formula; space group; method; intraband plasma frequency [eV]; rms electron group velocity at EF [×10⁵ m/s]; bulk resistivity × electron mean free path [×10⁻¹⁶ Ω m²]; plasma frequency along the direction where it is lowest [eV]; plasma frequency along the direction where it is highest [eV]; ρ0λ along the best axis [×10⁻¹⁶ Ω m²]
ZnNb6S8; P-3; r²SCAN; 2.46; 3.55; 30.8; 1.44; 3.75; 13.6
Hf2Pt9Ag; P4/mmm, tetragonal; r²SCAN; 4.30; 4.05; 11.9; 3.64; 4.60; 10.6
Ca4Ni2Zn3; C2/m, monoclinic; r²SCAN; 3.38; 4.41; 20.6; 2.77; 3.83; 17.5
BaCr5S8; C2/m, monoclinic; r²SCAN; 0.66; 0.69; 89.2; 0.34; 0.98; 44.0
iron trialuminide (FeAl3); Cmcm, orthorhombic; r²SCAN; 2.13; 3.31; 42.1; 1.48; 2.81; 27.2
IrPt; P4/nmm, tetragonal; r²SCAN; 7.57; 5.95; 5.38; 6.61; 8.01; 4.68
Sr3Rh3P; C2/m, monoclinic; r²SCAN; 2.06; 2.88; 36.0; 1.84; 2.43; 28.1
TaNb3V8; P3m1; r²SCAN; 2.44; 1.97; 18.7; 2.27; 2.52; 17.6